DFT results

According to DFT-r2SCAN, interstitial O at the coincidence interface of NiAl(110) with N-terminated wurtzite AlN(000-1) (one solute atom per 0.93 nm², matched at 8:11 surface cells, rotated by 12.4°, AlN strained by 3.7% and -2.7%) (remark: not checked against measurements; an idealized interface, with no sites tried inside the AlN) has a most negative segregation energy from an interstitial site in bulk NiAl (negative if segregation is favoured) of -3.00 eV.